Simulation summary

Task: estimate the r²SCAN with half a core hole result for an O atom (neighbours Zn at 1.97 Å (which has 4 O), Zn at 1.99 Å (4 O), In at 2.07 Å (5 O), In at 2.20 Å (6 O)) in a-In–Ga–Zn–O with cation ratio In:Ga:Zn = 5:1:3 (defect-free, quenched sample 6, 1 eV broadening, energy scale calibrated to ZnO's measured peak) (remark: not checked against measurements; a learned potential made the glass).
Answer: absolute height of the 1st of 3 peaks in the oxygen K-edge absorption spectrum 1.11 Mb, O K-edge XANES peak height (absolute cross section, 2nd of 3 peaks) 1.04 Mb and O K-edge XANES peak cross-section (peak 3 of 3) 1.04 Mb